Calculated properties

We ran DFT (PBEsol) on Au3BiSe4 in #12 and found that its average distance from the Au site to its first coordination shell is 2.664 Å.